First-principles data

Task: estimate the r2SCAN+D3(BJ) result for demicheleite-(I) (BiSI) (under uniaxial strain of -3% in the [100] direction).
Answer: harmonic average of the effective mass of holes over crystal directions 1.516 m₀, ΔE vs. the undeformed cell 2.770 meV/atom and axial stress under uniaxial loading (tensile positive) -0.943 GPa